DFT results

α-GeSe (Pnma), sheet, 2 layers | rVV10 | cleavage energy E$_{cl}$ 0.51 J/m²
BiSb$_5$Se$_3$Te$_6$ (Cm, #8), two-dimensional structure, 1-layer slab | PBE+D3(BJ) | cleavage energy E$_{cl}$ 0.44 J/m²
SnO (Pmn2$_1$, #31), two-dimensional structure, 3-layer slab | PBE+D3 | cleavage energy E$_{cl}$ 0.39 J/m²
Bi2Sb2S3Te3 (Cm), sheet, 2 layers | PBE+D3(BJ) | cleavage energy E$_{cl}$ 0.39 J/m²
ZrSnS$_4$ (P2/m, #10), two-dimensional structure, 1-layer slab | PBE+D3(BJ) | cleavage energy E$_{cl}$ 0.35 J/m²
Bi$_3$SbTe$_6$ (Pm, #6), two-dimensional structure, 2-layer slab | PBE+D3(BJ) | cleavage energy E$_{cl}$ 0.45 J/m²
BiSbSeTe2 (R3m), sheet, 1 layer | PET-OMat-S+D3(BJ) (machine-learned potential) | cleavage energy E$_{cl}$ 0.39 J/m²
InGaSe$_2$ (R3m, #160), two-dimensional structure, 1-layer slab | PET-MAD-S 1.6+D3(BJ) (machine-learned potential) | cleavage energy E$_{cl}$ 0.29 J/m²